zinc-blende GaP (space group F-43m) by GGA-PBE -> length of lattice vector a 5.502 Å, ρ 4.015 g cm⁻³, average nearest-neighbor distance 2.383 Å, shortest nearest-neighbor distance 2.383 Å [experimental value: a = 5.45 Å (300 K), density 4.1297 g/cm³ (single crystal, 300 K)]